DFT results

r2SCAN+rVV10 run on clean (111) surface of platinum, etch step CHF3(g) → CHF2 (on 1 Pt) + F (on 1 Pt) (CHF3 breaking its C-F bond), surface unit cell of 1.07 nm² (remark: its electronic state is in doubt) finished: Bader charge of the reacting Pt atom at the transition state = 0.24 e, Bader charge of the reacting C atom at the transition state = 1.55 e, Bader charge of the reacting F atom at the transition state = -0.59 e